{"compound": "the aqueous cleavage of the Ge-N bond of GeF3-NHGe(OH)3 (a cluster model of the oxidised surface of a nitride of Ge) by HF", "system": "3 further explicit waters, etchant at 1 mol/L, associative path", "method": "r2SCAN-D4/SMD//B3LYP-D4", "remark": "this method missed its lab check", "G(INT4, adduct) − G(separated reactants) at 25 °C [kJ/mol]": -79.7, "Gibbs free energy of the fifth transition state (Ge–N bond cleavage) relative to the separated reactants at 25 °C [kJ/mol]": -34.2, "ΔG(separated reactants → product complex) at 25 °C [kJ/mol]": -76.6}
{"compound": "H3PO4-promoted Si–O bond cleavage by water in the hafnium silicate cluster SiF3-OHf(OH)3 in aqueous solution", "system": "3 further explicit waters, etchant at 1 mol/L, associative path", "method": "ωB97M-V/SMD//B3LYP-D4", "remark": "this method missed its lab check; includes the metal's uptake of water; the metal may hold too few waters; forms with a further bridge, which can be much lower, were left out", "G(INT4, adduct) − G(separated reactants) at 25 °C [kJ/mol]": -27.3, "Gibbs free energy of the fifth transition state (Si–O bond cleavage) relative to the separated reactants at 25 °C [kJ/mol]": -19.9, "ΔG(separated reactants → product complex) at 25 °C [kJ/mol]": -55.0}
{"compound": "water attack that cleaves the Ge–N bond of the oxidized germanium nitride surface model GeF3-NHGe(OH)3 in an aqueous medium", "system": "3 further explicit waters, in pure water, associative path", "method": "ωB97M-V/C-PCM//B3LYP-D4", "remark": "this method missed its lab check", "G(INT4, adduct) − G(separated reactants) at 25 °C [kJ/mol]": -46.1, "Gibbs free energy of the fifth transition state (Ge–N bond cleavage) relative to the separated reactants at 25 °C [kJ/mol]": -16.7, "ΔG(separated reactants → product complex) at 25 °C [kJ/mol]": -61.3}